C13Bi24 (space group P-3) | r2SCAN+rVV10 | V/N 27.3 Å^3/atom
orthorhombic Mn₆TaTi (space group Pmm2) | r²SCAN | ρ_calc 7.70 g cm⁻³ | E_coh 4.01 eV per atom | density of states at the Fermi level 0.397 per eV per atom
rhombohedral Pd₅CoGe₃ (space group R3m) | r²SCAN | maximum local magnetic moment 1.45 μB | magnetization 0.12 T | abs(P(E_F)) 26 % | magnetic energy difference ΔE = E_other − E_FM (lowest-energy other order) 8 meV per magnetic atom
cubic CdLu₂O₄ (space group Fd3̄m) | r²SCAN | V/N 14.6 Å^3/atom
tetragonal Al₂CoMn (space group P4₂/mmc) | r²SCAN | net magnetic moment μ 0.48 μ_B/atom
Fe2SiO4 (space group I-42d) | HSE06 | net magnetic moment μ 0.00 μ_B/atom
cubic BeMn₃ (space group Fm3̄m) | r²SCAN | V/N 12.8 Å^3/atom
hexagonal VCo₂Si (space group P6₃/mmc) | r²SCAN | G-modulus 103 GPa | Young's modulus of elasticity 267 GPa
cubic Bi₂O₃ (bismuth sesquioxide) (space group I4̄3d) | r²SCAN | ρ_calc 7.06 g cm⁻³ | decomposition energy ΔE_d (compound minus competing phases) 161 meV per atom | E_coh 3.74 eV per atom [observed: Bi2O3 (P21/c): cohesive energy = 1735.6 kJ/mol (298 K, standard enthalpy of atomisation); Bi2O3 (α (bismite), P21/c): density = 9.371 g/cm³ (X-ray)]
rhombohedral BiAc₃Te₃ (space group R3c) | HSE06 | computed band-gap energy 1.13 eV
cubic WKO₃ (space group Pm3̄m) | r²SCAN | ρ_calc 7.45 g cm⁻³ | decomposition energy ΔE_d (compound minus competing phases) -8 meV per atom | E_coh 5.80 eV per atom | density of states at the Fermi level 0.20 per eV per atom
rhombohedral Be₃N₂ (triberyllium dinitride) (space group R3̄m) | r²SCAN | bulk modulus 177 GPa
orthorhombic WZnS₄ (space group I222) | r2SCAN+rVV10 | net magnetic moment μ 0.00 μ_B/atom
cubic MoV (310) surface (space group Pm3̄m) | r²SCAN | surface formation energy 3.21 J/m2
AgFeO(SeO3) (space group P-1) | r2SCAN+U+rVV10 | formation energy -0.98 eV per atom
rhombohedral Sr₄S₃ (space group R3̄m) | r²SCAN | net magnetic moment μ 0.01 μ_B/atom